Simulation summary

At the MACE-MPA-0 (machine-learned potential) level, Sr6In2O in Fm-3m shows an enthalpy of formation of -0.81 eV/atom.
At the HSE06 level, Ag2In4BiSbS4 in C222 shows an enthalpy of formation of -0.33 eV/atom.
At the rSCAN level, Al7P4Sb3 in R3m (remark: doubtful: it includes the strain energy of another functional's geometry) shows an enthalpy of formation of -0.46 eV/atom.
According to r2SCAN, PbCdSn2Se4 in Imma has an enthalpy of formation of -0.51 eV/atom.
According to HSE06+D3(BJ), C5H10F6N2O4Se2 in P21/c (remark: doubtful: it includes the strain energy of another functional's geometry) has an enthalpy of formation of -0.57 eV/atom.
According to PBEsol, Mg6MnAs2 in P3 has an enthalpy of formation of -0.11 eV/atom.
According to MACE-MPA-0 (machine-learned potential), orthorhombic AgCNS has an enthalpy of formation of 0.16 eV/atom. Measurements on AgCNS (C2/c) find a formation enthalpy of 21 kcal/mol.
According to MACE-MPA-0 (machine-learned potential), Mg2SnZnO4 in P2/m has an enthalpy of formation of -1.88 eV/atom.
At the PBEsol level, CdBeSSe in R3m shows an enthalpy of formation of -0.65 eV/atom.
According to LDA, TiSi4C4Sn in Cm (remark: doubtful: it includes the strain energy of another functional's geometry) has an enthalpy of formation of 0.22 eV/atom.
At the PBEsol+D3(BJ) level, BaZnO2 in P4/nmm shows an enthalpy of formation of -2.13 eV/atom.
According to r2SCAN+D3(BJ), Sn4TiS4Se6 in P3m1 has an enthalpy of formation of -0.65 eV/atom.